Simulation summary

Calculations on a Ga atom occupying a Hf lattice site (4-fold site) in Hf3Si2 in P4/mbm (1 in 18) with HSE03 yield a density of states within about 0.4 eV of the Fermi level of 0.455 states/eV per atom.